gaseous Rh(EtCp)(CO), name: carbonyl(ethylcyclopentadienyl)rhodium | ωB97M-V without VV10//ωB97X-D3(BJ) (remark: not checked against measurements; a ground state's spin is unsure) | static isotropic electronic polarizability α<sub>iso</sub> 18.8 Å^3
gaseous HfOCl2, name: dichlorooxohafnium | ωB97M-V without VV10//ωB97X-D3(BJ) (remark: not checked against measurements) | static isotropic electronic polarizability α<sub>iso</sub> 9.88 Å^3
gaseous MeSH, name: methanethiol | ωB97M-V without VV10//ωB97X-D3(BJ) (remark: not checked against measurements) | static isotropic electronic polarizability α<sub>iso</sub> 5.50 Å^3
gaseous ReO2F, name: fluorodioxorhenium | ωB97M-V without VV10//ωB97X-D3(BJ) (remark: not checked against measurements) | static isotropic electronic polarizability α<sub>iso</sub> 6.41 Å^3
gaseous SiBr(OMe)3, name: bromotrimethoxysilane | ωB97M-V without VV10//ωB97X-D3(BJ) (remark: not checked against measurements) | static isotropic electronic polarizability α<sub>iso</sub> 13.8 Å^3
gaseous CH2C≡CH, name: propargyl radical | ωB97M-V without VV10//ωB97X-D3(BJ) (remark: not checked against measurements) | static isotropic electronic polarizability α<sub>iso</sub> 5.78 Å^3
gaseous OsOCl3, name: trichlorooxoosmium | ωB97M-V without VV10//ωB97X-D3(BJ) (remark: not checked against measurements) | static isotropic electronic polarizability α<sub>iso</sub> 13.1 Å^3
gaseous SiMe2(NEt2), name: (diethylamido)dimethylsilicon | ωB97M-V without VV10//ωB97X-D3(BJ) (remark: not checked against measurements) | static isotropic electronic polarizability α<sub>iso</sub> 17.9 Å^3
gaseous Cu(OiPr), name: isopropoxocopper | ωB97M-V without VV10//ωB97X-D3(BJ) (remark: not checked against measurements) | static isotropic electronic polarizability α<sub>iso</sub> 10.2 Å^3
gaseous AuMe(PH3), name: methyl(phosphine)gold | ωB97M-V without VV10//ωB97X-D3(BJ) (remark: not checked against measurements) | static isotropic electronic polarizability α<sub>iso</sub> 11.5 Å^3
gaseous NbO(NH2)3, name: triamidooxoniobium | ωB97M-V without VV10//ωB97X-D3(BJ) (remark: not checked against measurements; a structure keeps a stray imaginary mode) | static isotropic electronic polarizability α<sub>iso</sub> 10.9 Å^3
gaseous GaH3(PMe3), name: trihydrido(trimethylphosphine)gallium | ωB97M-V without VV10//ωB97X-D3(BJ) (remark: not checked against measurements) | static isotropic electronic polarizability α<sub>iso</sub> 15.2 Å^3
gaseous As(SH)3, name: tris(sulfanyl)arsine | ωB97M-V without VV10//ωB97X-D3(BJ) (remark: not checked against measurements) | static isotropic electronic polarizability α<sub>iso</sub> 14.8 Å^3
gaseous Hf(SiH3)Cl3, name: trichloro(silyl)hafnium | ωB97M-V without VV10//ωB97X-D3(BJ) (remark: not checked against measurements) | static isotropic electronic polarizability α<sub>iso</sub> 17.1 Å^3
gaseous SbFBr2, name: dibromofluoroantimony | ωB97M-V without VV10//ωB97X-D3(BJ) (remark: not checked against measurements) | static isotropic electronic polarizability α<sub>iso</sub> 12.5 Å^3
gaseous SiF(OEt), name: ethoxofluorosilicon | ωB97M-V without VV10//ωB97X-D3(BJ) (remark: not checked against measurements) | static isotropic electronic polarizability α<sub>iso</sub> 8.65 Å^3
gaseous B2H6, name: diborane | ωB97M-V without VV10//ωB97X-D3(BJ) (remark: not checked against measurements) | static isotropic electronic polarizability α<sub>iso</sub> 5.02 Å^3
gaseous Pd(allyl)2, name: bis(allyl)palladium | ωB97M-V without VV10//ωB97X-D3(BJ) (remark: not checked against measurements) | static isotropic electronic polarizability α<sub>iso</sub> 16.4 Å^3
gaseous BCl2(NCO), name: dichloro(isocyanato)borane | ωB97M-V without VV10//ωB97X-D3(BJ) (remark: not checked against measurements) | static isotropic electronic polarizability α<sub>iso</sub> 9.46 Å^3
gaseous AlCl3, name: aluminium trichloride | ωB97M-V without VV10//ωB97X-D3(BJ) (remark: not checked against measurements) | static isotropic electronic polarizability α<sub>iso</sub> 9.44 Å^3
gaseous TiF, name: titanium monofluoride | ωB97M-V without VV10//ωB97X-D3(BJ) (remark: not checked against measurements) | static isotropic electronic polarizability α<sub>iso</sub> 13.3 Å^3
gaseous VOBr3, name: tribromooxovanadium | ωB97M-V without VV10//ωB97X-D3(BJ) (remark: not checked against measurements) | static isotropic electronic polarizability α<sub>iso</sub> 15.6 Å^3
gaseous LaCl2I, name: dichloroiodolanthanum | ωB97M-V without VV10//ωB97X-D3(BJ) (remark: not checked against measurements) | static isotropic electronic polarizability α<sub>iso</sub> 16.4 Å^3
gaseous GaCl3(OMe2), name: trichloro(dimethyl ether)gallium | ωB97M-V without VV10//ωB97X-D3(BJ) (remark: not checked against measurements) | static isotropic electronic polarizability α<sub>iso</sub> 14.7 Å^3